Calculated properties

NbMoVCrC2 [P4mm] was studied in AM05 (remark: doubtful: it includes the strain energy of another functional's geometry), where its energy of mixing from NbMoCr2C2 and NbMoV2C2 in the P4mm structure equals -24.75 meV/atom.